DFT results

1. RbAgCuBr4 (space group No. 131), -2% biaxial strain in the (100) plane: PBEsol cell volume per atom 33 Å3/atom
2. Sc3Al2GaN6 (space group No. 25): r2SCAN electron effective mass 0.39 m0